With r2SCAN, Reuss's bound at 300 K, we obtain for AgCuAl2S4 in I-4 a Reuss bulk modulus at 300 K by r2SCAN of 75.9 GPa. With r2SCAN, Reuss's bound at 300 K, we obtain for C15 HoIr<sub>2</sub> a Reuss bulk modulus at 300 K by r2SCAN of 212.4 GPa.